Calculations on a neutral Ga vacancy (10-fold site) in CaPdGa11 (P-1) (26-atom cell) with hybrid DFT (HSE06) yield a density of states within about 0.4 eV of the Fermi level of 0.296 states/eV per atom.
With DFT (r2SCAN), we obtain for the (11-20) face of Cu-Al compound Cu2Al3 (P-3m1) (slab thickness = 4.1 Å) a work function of 4.5 eV.
Calculations on the Y-Rh-Zn compound Y2RhZn6 (P-3m1) with DFT (PBEsol) yield a volume of 17 Å³/atom.
Calculations on PtAu4 (I4/m) with AM05 (remark: doubtful: it includes the strain energy of another functional's geometry) yield an energy of formation of 0.0 eV/atom.
With rSCAN, we obtain for Li substituting for Cr in TaCr2 (Fd-3m) (25% Li) a density of states within about 0.4 eV of the Fermi level of 0.885 states/eV per atom.
Calculations on the (010) face of zirconium titanium nitride (ZrTiN) (C2/m) (slab thickness = 7.9 Å) with DFT (r2SCAN) yield a density of states within about 0.2 eV of the Fermi level of 0.747 states/eV per atom.
Calculations on the point defect Ba(Ca) in Ca-Y compound CaY3 (P6_3/mmc) (1/6 substitution) with DFT (r2SCAN) yield a substitution energy of 0.4 eV.
With hybrid DFT (HSE06), we obtain for the Nb-Cu-Al compound Nb2CuAl3 (P6_3/mmc) a density of states within about 0.4 eV of the Fermi level of 0.215 states/eV per atom.
Calculations on AgCrSnSe4 (Imma) with PET-OMat-S (machine-learned potential) yield a volume of 24 Å³/atom.
With DFT (r2SCAN), we obtain for the (001) face of Ni-Cu compound Ni2Cu (I4_1/amd) (slab thickness = 10.5 Å) a net moment of 0.4 μB/atom.
With hybrid DFT (HSE06), we obtain for the point defect Co(Ag) (site 1 of 3) in yttrium silver indium sulfide (Y3Ag4InS8) (C2/m) (1/8 substitution) a theoretical gap between filled and empty levels of 1.218 eV and a largest spin moment on one atom of 1.972 μB.
With hybrid DFT (HSE06), we obtain for the Hf-Ir-Ga compound HfIrGa5 (P4/mmm) a density of states within about 0.4 eV of the Fermi level of 0.283 states/eV per atom.
With optPBE-vdW, we obtain for the neutral point defect V(Cu) in Nb-Cu-Sn compound Nb2CuSn (P4/mmm) (32-atom simulation cell, with respect to the elemental phases) (remark: doubtful: it includes the strain energy of another functional's geometry) a defect formation energy of 1.5 eV.
Calculations on the (001) face of vanadium palladium nickel germanide (VPd2NiGe2) (P-4m2) (slab thickness = 6.6 Å) with DFT (PBEsol) yield a net moment of 0.3 μB/atom.
With rev-vdW-DF2, we obtain for ordered GaSe0.625S0.375 (P3m1) an energy of formation of -0.6 eV/atom.
With DFT (r2SCAN), we obtain for a nanosheet of ScIBr (P2_1/m) (1 monolayer) a work function of 3.3 eV.
Calculations on NaLi4NBr2 (R-3m) with HSE12s yield a theoretical band gap of 2.6 eV.
Calculations on a neutral Pt vacancy (site 2 of 4) in Ca2ScPt7P3 (I-4m2) (26-atom cell) with DFT (LDA) yield a density of states within about 0.4 eV of the Fermi level of 0.353 states/eV per atom.
Calculations on the neutral point defect In(Al) in ordered In0.75Al0.25As (Amm2) (32-atom simulation cell, with respect to the elemental phases) with DFT (LDA) (remark: doubtful: it includes the strain energy of another functional's geometry) yield a defect formation energy of 0.3 eV.
Calculations on the point defect Y(Th) (4-fold site) in trithorium tetranitride (R-3m) (1/21 substitution) with r2SCAN+SOC (remark: doubtful: it includes the strain energy of another functional's geometry) yield a substitution energy of 1.4 eV.
With DFT (LDA), we obtain for the point defect Cl(Br) in InSb2O4Br (P4/mmm) (1/4 substitution) a theoretical widest gap near the Fermi level of 0.829 eV and a theoretical gap between filled and empty levels of 0.829 eV.
Calculations on niobium boride (Nb3B4) (Immm) with hybrid DFT (HSE06) (remark: doubtful: it includes the strain energy of another functional's geometry) yield an energy of formation of -0.9 eV/atom.
Calculations on HfTiGe (I4/mmm) with MACE-MPA-0 (machine-learned potential) yield an elastic constant C44 of 83.90 GPa and a Poisson's ratio (Hill average) of 0.286.
With HISS, we obtain for Ni3Sb2As2(010) surface (P2_1/c) (slab thickness = 12.7 Å) a density of states within about 0.2 eV of the Fermi level of 0.380 states/eV per atom.
With MS1, we obtain for the Nb-Mn-Fe-Al compound NbMnFeAl (F-43m) a density of states within about 0.4 eV of the Fermi level of 0.822 states/eV per atom, a spin polarisation near the Fermi level of -82.03 % and a largest spin moment on one atom of 0.951 μB.
With hybrid DFT (HSE06), we obtain for wakefieldite (yttrium vanadate) a mean electron mass of 1.09 m_e.
With DFT (PBEsol), we obtain for Hf3ZrMn2GaSb2 (Amm2) (remark: not the ground state) a net moment of 0.7 μB/atom.
Calculations on the Ti-V-Cr-Mo compound Ti2V10CrMo3 (Pmmm) with DFT (r2SCAN) yield a density of 7.041 g/cm³, a mean distance to the nearest neighbour of 2.606 Å, a lattice constant a of 6.057 Å, a lattice constant b of 6.059 Å, a lattice constant c of 6.072 Å and a mean distance from Mo to its 8 nearest neighbours of 2.639 Å.
Calculations on a nanosheet of ZrSSe (P2/m) (1 monolayer) with vdW-DF yield a theoretical band gap of 0.7 eV. In experiments on ZrSSe (P-3m1), the band gap is 1.46 eV (single crystal, n-type, approximate).
With hybrid DFT (HSE06), we obtain for the (100) face of hafnium silver germanide (HfAgGe2) (P4/nmm) (slab thickness = 3.8 Å) a density of states within about 0.2 eV of the Fermi level of 0.421 states/eV per atom.
Calculations on AgHS (Aem2) with GW (G₀W₀@r2SCAN) yield a theoretical widest gap near the Fermi level of 3.159 eV and a theoretical gap between filled and empty levels of 3.159 eV.
Calculations on MnTe2S6 (C2/m) with r2SCAN+rVV10 yield a largest spin moment on one atom of 3.067 μB.